DFT results

Compound & Space group & Case & Method & Remark & Result \\
\hline
Cs2Ge2S5 & C2/c & - & r2SCAN+rVV10 with independent particles and HSE06's gap & - & optical absorption coefficient α at 589 nm 0.00 per μm \\
tetragonal CsInTe$_{2}$ & I4/mcm & gap: HSE06, wavelength: 589, thickness: 500 & an independent-particle absorption spectrum (r2SCAN+rVV10, shifted to HSE06's gap) & on HSE06's gap & optical absorption coefficient α at 589 nm 0.00 per μm; photovoltaic efficiency limit for an absorber thickness of 500 nm 5.8 %; refractive index n (λ = 589 nm) 2.76; birefringence value (Δn) at λ = 589 nm 0.302 \\
tetragonal AgTcO$_{2}$F$_{4}$ & P-42$_{1}$m & gap: HSE06, wavelength: 589, thickness: 500 & r2SCAN with independent particles and HSE06's gap & - & optical absorption coefficient α at 589 nm 0.97 per μm; photovoltaic efficiency limit for an absorber thickness of 500 nm 13.5 %; high-frequency dielectric constant ε$_{∞}$ in the independent-particle approximation 3.83 \\
monoclinic NbOCl$_{2}$ (niobium(IV) oxychloride) & C2 & gap: G0W0, wavelength: 589, thickness: 500 & r2SCAN+rVV10 with independent particles and G0W0's gap & - & optical absorption coefficient α at 589 nm 0.00 per μm; photovoltaic efficiency limit for an absorber thickness of 500 nm 9.2 %; high-frequency dielectric constant ε$_{∞}$ in the independent-particle approximation 4.91 \\